Calculated properties

Al on Si's site next to Zr on Si's site in alpha-quartz SiO2 [P3221] (charge 0, C1 symmetry) was studied in HSE06 at r2SCAN's lattice, where its average Al–O bond length over 3 bonds to the defect Al equals 1.709 Å. Within PBEsol at r2SCAN's lattice, a native Al interstitial in alpha-Al2O3 (charge state +1, C3 symmetry) is found to have an average Al–O bond length over 3 bonds to the defect Al of 1.951 Å.